Calculated properties

With transition-state theory on RPBE//r2SCAN+rVV10, we obtain for the reaction O-CrO2Cl* + H2O → O-CrO2(OH)* + HCl (co-reactant's ligand exchange; following O-H* + CrO2Cl2 → O-CrO2Cl* + HCl; the grafted Cr is bonded to one O of the surface) on α-cristobalite SiO2(101) with single silanols (one OH per surface Si) at 4.9 per nm² (A = 1.63 nm² per surface cell) (remark: r2SCAN+rVV10 missed its lab check on barriers; this method's largest rise lies between other states) a log10 of the rate constant of crossing the barrier in s⁻¹ (from the adsorbed state, 300 °C) of 5.0 and a log10 of the rate constant of crossing the barrier in s⁻¹ (from the adsorbed state, 400 °C) of 6.2.